beta-LaSc3(BO3)4 was studied in r2SCAN, where its density equals 3.80 g/cm3, its energy above the convex hull of competing phases equals -6 meV per atom and its cohesive energy of the solid equals 7.04 eV atom⁻¹. When LaSc3(BO3)4 (phase not stated) is measured, the density is 3.8 g/cm³ (single crystal). Within r2SCAN+rVV10, AgMg2InS4 (#31) is found to have a density of 3.55 g/cm3, an energy above the convex hull of competing phases of 28 meV per atom and a cohesive energy of the solid of 3.82 eV atom⁻¹. Fe-langasite Sr3Fe3TaSi2O14 was studied in r2SCAN+U, where its density equals 4.79 g/cm3 and its energy above the convex hull of competing phases equals 10 meV per atom. PrScS3 (#62) was studied in r2SCAN+rVV10, where its density equals 4.20 g/cm3 and its energy above the convex hull of competing phases equals -15 meV per atom. Within r2SCAN, Sc4C2S (#63) is found to have a density of 3.61 g/cm3, an energy above the convex hull of competing phases of 52 meV per atom, a cohesive energy of the solid of 5.98 eV atom⁻¹ and a density of states at the Fermi level of 0.37 per eV per atom. Within r2SCAN, Cr8Ru (R-3) is found to have a density of 7.34 g/cm3, an energy above the convex hull of competing phases of 38 meV per atom, a cohesive energy of the solid of 3.76 eV atom⁻¹ and a density of states at the Fermi level of 0.16 per eV per atom. Within r2SCAN, C1b MnNiSb is found to have a density of 7.64 g/cm3, an energy above the convex hull of competing phases of -119 meV per atom, a cohesive energy of the solid of 3.84 eV atom⁻¹ and a density of states at the Fermi level of 0.29 per eV per atom. In the lab, it shows a density of 7530 kg/m³ (C1_b half-Heusler). Within r2SCAN, Ca2TaMoO6 (P21/c) is found to have a density of 6.19 g/cm3, an energy above the convex hull of competing phases of 33 meV per atom and a cohesive energy of the solid of 6.45 eV atom⁻¹. NbCo2B (#62) was studied in r2SCAN, where its density equals 8.66 g/cm3, its energy above the convex hull of competing phases equals 87 meV per atom, its cohesive energy of the solid equals 5.86 eV atom⁻¹ and its density of states at the Fermi level equals 0.27 per eV per atom. CaLaGe3 (Cmcm) was studied in r2SCAN, where its density equals 5.40 g/cm3, its energy above the convex hull of competing phases equals 46 meV per atom, its cohesive energy of the solid equals 4.25 eV atom⁻¹ and its density of states at the Fermi level equals 0.37 per eV per atom. Si2TeSe (#166) was studied in r2SCAN, where its density equals 4.92 g/cm3, its energy above the convex hull of competing phases equals 484 meV per atom, its cohesive energy of the solid equals 3.30 eV atom⁻¹ and its density of states at the Fermi level equals 0.08 per eV per atom. Li3ScAs2 (#164) was studied in r2SCAN, where its density equals 3.73 g/cm3, its energy above the convex hull of competing phases equals 26 meV per atom, its cohesive energy of the solid equals 3.47 eV atom⁻¹ and its density of states at the Fermi level equals 0.01 per eV per atom. Within r2SCAN, ZrPd6Cu (#123) is found to have a density of 10.87 g/cm3, an energy above the convex hull of competing phases of 21 meV per atom, a cohesive energy of the solid of 4.75 eV atom⁻¹ and a density of states at the Fermi level of 0.65 per eV per atom. Within r2SCAN+D4, spinel Tm2CdS4 is found to have a density of 5.66 g/cm3 and an energy above the convex hull of competing phases of -20 meV per atom. When it is measured, the density is 5.64 g/cm³ (spinel, X-ray density). Within r2SCAN, AlTe (#187) is found to have a density of 3.93 g/cm3, an energy above the convex hull of competing phases of -2 meV per atom and a cohesive energy of the solid of 3.40 eV atom⁻¹. Within r2SCAN, Sc4N3 (#166) is found to have a density of 3.94 g/cm3, an energy above the convex hull of competing phases of 12 meV per atom, a cohesive energy of the solid of 6.22 eV atom⁻¹ and a density of states at the Fermi level of 0.25 per eV per atom. Ba2V2O7 (#2) was studied in r2SCAN+U, where its density equals 4.50 g/cm3 and its energy above the convex hull of competing phases equals -19 meV per atom. Within r2SCAN, Ca2CdZnS4 (I-42m) is found to have a density of 3.04 g/cm3, an energy above the convex hull of competing phases of 213 meV per atom and a cohesive energy of the solid of 3.77 eV atom⁻¹. scheelite-type NaTcO4 was studied in r2SCAN, where its density equals 3.74 g/cm3, its energy above the convex hull of competing phases equals -143 meV per atom and its cohesive energy of the solid equals 4.89 eV atom⁻¹. ScTiN2 (#141) was studied in r2SCAN, where its density equals 4.86 g/cm3, its energy above the convex hull of competing phases equals 26 meV per atom, its cohesive energy of the solid equals 6.61 eV atom⁻¹ and its density of states at the Fermi level equals 0.33 per eV per atom. Within r2SCAN+U, Zn2Mo3O8 (P63mc) is found to have a density of 6.35 g/cm3 and an energy above the convex hull of competing phases of 94 meV per atom. Within r2SCAN, perovskite YCrO3 is found to have a density of 5.75 g/cm3, an energy above the convex hull of competing phases of -58 meV per atom and a cohesive energy of the solid of 6.44 eV atom⁻¹. Experiment gives it a density of 5.746 g/cm³ (perovskite, from unit-cell volume). Within r2SCAN, Mg3Au2 (I4/mmm) is found to have a density of 8.56 g/cm3, an energy above the convex hull of competing phases of 45 meV per atom, a cohesive energy of the solid of 2.90 eV atom⁻¹ and a density of states at the Fermi level of 0.27 per eV per atom. Cs2Sb4S7 (#15) was studied in r2SCAN+rVV10, where its density equals 4.15 g/cm3, its energy above the convex hull of competing phases equals 13 meV per atom and its cohesive energy of the solid equals 3.31 eV atom⁻¹. anti-ThCr2Si2-type La2BiO2 was studied in r2SCAN, where its density equals 7.28 g/cm3, its energy above the convex hull of competing phases equals -101 meV per atom, its cohesive energy of the solid equals 6.09 eV atom⁻¹ and its density of states at the Fermi level equals 0.15 per eV per atom. skutterudite Sn3Ir2Te3 (#148) was studied in r2SCAN+rVV10, where its density equals 9.08 g/cm3, its energy above the convex hull of competing phases equals -74 meV per atom and its cohesive energy of the solid equals 4.59 eV atom⁻¹. Within r2SCAN, Er5Ir2O12 (#12) is found to have a density of 9.63 g/cm3, an energy above the convex hull of competing phases of 18 meV per atom and a density of states at the Fermi level of 0.24 per eV per atom. Within r2SCAN+rVV10, BaY2Te4 (#62) is found to have a density of 5.54 g/cm3, an energy above the convex hull of competing phases of -42 meV per atom and a cohesive energy of the solid of 4.84 eV atom⁻¹. Within r2SCAN+rVV10, Pd5SnSe2 (#139) is found to have a density of 9.32 g/cm3, an energy above the convex hull of competing phases of 31 meV per atom, a cohesive energy of the solid of 4.31 eV atom⁻¹ and a density of states at the Fermi level of 0.35 per eV per atom. Within r2SCAN, TlSr2BiO6 (#12) is found to have a density of 7.61 g/cm3, an energy above the convex hull of competing phases of 21 meV per atom and a cohesive energy of the solid of 4.33 eV atom⁻¹. Within r2SCAN, GaTaO4 (C2/m) is found to have a density of 7.01 g/cm3, an energy above the convex hull of competing phases of 11 meV per atom and a cohesive energy of the solid of 6.37 eV atom⁻¹. zinc-blende GaP (#216) was studied in r2SCAN, where its density equals 4.13 g/cm3, its energy above the convex hull of competing phases equals -459 meV per atom and its cohesive energy of the solid equals 3.64 eV atom⁻¹. Measurements on it find a density of 4.14 g/cm³ (zincblende, 300 K) and a cohesive energy of 3.56 eV per atom (bulk 3D crystal).